First-principles data

Task: estimate the DFT (r2SCAN) result for amorphous Co35Fe32Ta20Hf13 (remark: a learned potential made the glass).
Answer: density 11.74 g/cc, average coordination number 12.6, mean bond length ⟨d⟩ 2.709 Å and energy of formation from the elements 0.0156 eV atom⁻¹